First-principles data

* PdGaF6(010) surface (P-1), thickness t = 7.5 Å: DFT-r2SCAN average distance from each atom to its closest neighbor 1.890 Å, z_max − z_min of the slab's atomic positions 7.018 Å, separation of the closest pair of atoms 1.749 Å
* CaPtAs (P-6m2), (11-20) surface, 4.2 Å film: DFT-r2SCAN average distance from each atom to its closest neighbor 2.595 Å, z_max − z_min of the slab's atomic positions 3.119 Å, separation of the closest pair of atoms 2.395 Å
* Cu2HgGeSTe3(010) surface (Cm), thickness t = 8.5 Å: DFT-r2SCAN average distance from each atom to its closest neighbor 2.403 Å, z_max − z_min of the slab's atomic positions 8.284 Å, separation of the closest pair of atoms 2.142 Å
* RhNiCuZn(110) surface (F-43m), thickness t = 8.2 Å: DFT-r2SCAN average distance from each atom to its closest neighbor 2.495 Å, z_max − z_min of the slab's atomic positions 6.589 Å, separation of the closest pair of atoms 2.481 Å
* ordered K0.5Na0.5GeAs, (11-20) surface slab, thickness ≈ 8 Å, Ag substituted for the outermost Na: DFT-PBEsol average distance from each atom to its closest neighbor 2.628 Å, vertical height h between the lowest and highest atoms 6.398 Å, nearest-neighbor distance between a substituted site and the rest of the film 2.451 Å
* MgZr, (001) surface slab, approx. thickness: 10 Å, orientation: {100} (parent cubic basis), substitution: Zn for outermost Mg: DFT-PBEsol average distance from each atom to its closest neighbor 2.849 Å, vertical height h between the lowest and highest atoms 6.067 Å, nearest-neighbor distance between a substituted site and the rest of the film 2.849 Å
* Co4NiCu(11-20) surface (P3m1), thickness t = 7.4 Å: DFT-PBEsol average distance from each atom to its closest neighbor 2.366 Å, z_max − z_min of the slab's atomic positions 6.142 Å, separation of the closest pair of atoms 2.322 Å
* Mg2PdBi(110) surface (P4/mmm), thickness t = 4.6 Å: DFT-r2SCAN average distance from each atom to its closest neighbor 2.728 Å, z_max − z_min of the slab's atomic positions 2.799 Å, separation of the closest pair of atoms 2.577 Å
* HfBiTe (R-3m), two-dimensional (2D) nanosheet, 4L: r²SCAN+D3(BJ) average distance from each atom to its closest neighbor 2.905 Å, vertical height h between the lowest and highest atoms 25.89 Å, mean interlayer spacing ⟨d⟩ 7.342 Å
* GdCuGa3(100) surface (I4mm), thickness t = 6.1 Å: DFT-PBEsol average distance from each atom to its closest neighbor 2.556 Å, z_max − z_min of the slab's atomic positions 4.613 Å, separation of the closest pair of atoms 2.354 Å
* CoNi3Cu2 (P3m1), (11-20) surface, 3.7 Å film: DFT-r2SCAN average distance from each atom to its closest neighbor 2.357 Å, z_max − z_min of the slab's atomic positions 2.428 Å, separation of the closest pair of atoms 2.267 Å
* Sc6Ag5Sn(001) surface (Immm), thickness t = 21.7 Å: DFT-r2SCAN average distance from each atom to its closest neighbor 2.914 Å, z_max − z_min of the slab's atomic positions 19.55 Å, separation of the closest pair of atoms 2.817 Å
* Sc3C(11-20) surface (R-3m), thickness t = 4.9 Å: DFT-r2SCAN average distance from each atom to its closest neighbor 2.372 Å, z_max − z_min of the slab's atomic positions 3.063 Å, separation of the closest pair of atoms 2.127 Å
* Au6GeBi2(0001) surface (P-3m1), thickness t = 11.6 Å: DFT-PBEsol average distance from each atom to its closest neighbor 2.692 Å, z_max − z_min of the slab's atomic positions 9.835 Å, separation of the closest pair of atoms 2.569 Å
* BaAg5Zn2(010) surface (Immm), thickness t = 3.8 Å: DFT-r2SCAN average distance from each atom to its closest neighbor 2.726 Å, z_max − z_min of the slab's atomic positions 2.695 Å, separation of the closest pair of atoms 2.548 Å
* AmOCl(100) surface (P4/nmm), thickness t = 7.9 Å: DFT-PBEsol average distance from each atom to its closest neighbor 2.437 Å, z_max − z_min of the slab's atomic positions 6.046 Å, separation of the closest pair of atoms 2.169 Å